| Compound | Symmetry | System | Theory | Remark | Result |
|---|---|---|---|---|---|
| *SiClCH3 → *CH3 + *SiCl on the Si-terminated (110) facet of Mo5Si3 | - | - | rev-vdW-DF2 | this method missed its lab check | barrier height from the adsorbed reactant to the transition state 1.56 eV |
| CoSi$_2$ (cobalt disilicide) | Fm$\bar{3}$m | oxygen in an interstitial position (O$_\text{i}$), metastable site, O coordinated by 2 Si, Co host atoms relaxed off their lattice sites, 1.08 Å from nearest ideal Co site | r2SCAN meta-GGA | not checked against measurements | energy above the r2SCAN most stable configuration, 2-fold Si-coordinated O with host Co shifted from its lattice positions, ZPE not included 0.11 eV |
| beta-Ga2O3 | C2/m | N on O's site next to Sn on Ga's site, charge +1, spin 1/2, on the Ga site with 6 O at a mean 2.00 Å and the O site with 3 Ga at a mean 1.87 Å, about Cs symmetry, nucleus: O with 3 Ga at 1.85 to 1.98 Å, 2.66 Å from the atom with the most spin | HSE06 hybrid DFT | - | ¹⁷O isotropic hyperfine coupling constant -23.3 MHz; anisotropic part b of the ¹⁷O hyperfine interaction (A∥ = a$_{iso}$ + 2b) -10.5 MHz; e²qQ/h for ¹⁷O 5.23 MHz; η$_{EFG}$ 0.01; local spin population from Voronoi analysis 0.059 electrons; atomic s spin population ρ$_s$ (PAW sphere) 0.003 electrons |
| fluorosilicate glass (SiOF) with 7% F (modelled as Si36F8O68) | - | one HCl molecule, at one cell's bottleneck, in a ring of 10 Si and 10 O atoms, centred 1.74 Å from the nearest atom of the undisturbed glass, closest contact H to O 1.82 Å | rev-vdW-DF2 on r²SCAN+rVV10 geometries | not checked against measurements; the glass is a bond-switching model | permeation barrier (highest point on the lowest-barrier path through the glass, relative to the free gas) 1.11 eV; energy barrier for diffusion along the easiest path through the glass (highest point minus lowest-energy site) 1.47 eV |
| water attack on cluster-modeled SiCN (Si(NH$_2$)$_3$-N(CH$_3$)SiH$_3$) with Si-N bond rupture in aqueous solution | - | associative reaction in pure water with 3 more waters included explicitly | ωB97M-V/SMD//B3LYP-D4 | this method missed its lab check | relative Gibbs energy of the pre-reactive complex (25 °C, separated reactants as zero) 8.9 kJ mol⁻¹; TS2 free energy referenced to the free reactants (H-transfer step, T = 25 °C) 23.1 kJ mol⁻¹; ΔG(separated reactants → adduct Int2) at 25 °C 1.3 kJ mol⁻¹; ΔG(TS3, Si–O formation) vs. separated reactants at 25 °C 57.3 kJ mol⁻¹ |
| MgO (magnesium oxide) | - | gallium-on-magnesium substitution complexed with a scandium-on-magnesium substitution (GaMg–ScMg), charge -1, spin 1/2, about C2v symmetry, nucleus: O with 5 Mg at 1.96 to 2.15 Å, 3.64 Å from the atom with the most spin, mean of 2 alike | r²SCAN on HSE06 geometries | in a test radical the isotropic part was over 25% off the all-electron value | ¹⁷O isotropic hyperfine coupling constant -29.8 MHz; anisotropic part b of the ¹⁷O hyperfine interaction (A∥ = a$_{iso}$ + 2b) -3.35 MHz |
| uncovered (111) face of copper | - | surface Cu atom (bonded to 9 Cu, and to As of the adsorbate; 0.1 Å above the adsorbate-free surface's top heavy atom) beside intact adsorbed AsMe3, adsorbed at a surface density of 1.14 × 10¹⁴ per cm² | PBEsol ΔSCF on r²SCAN+rVV10 geometries | its lab check passed, but had no case like this | BE(Cu 2p3/2) relative to the Fermi edge with single-line experimental calibration 933.00 eV; XPS chemical shift of Cu 2p3/2 from the substrate component 0.19 eV |
| 4H-SiC | P63mc | N on C's site next to Si on C's site, 4H polytype, charge 0, spin 1/2, on the hexagonal site of C and the quasi-cubic site of C, about Cs symmetry, nucleus: Si with 4 Si at 2.15 to 2.19 Å, part of the defect, 2.17 Å from the atom with the most spin | PBEsol on HSE06 geometries | this charge is never the stable one | local spin population from Voronoi analysis 0.010 electrons |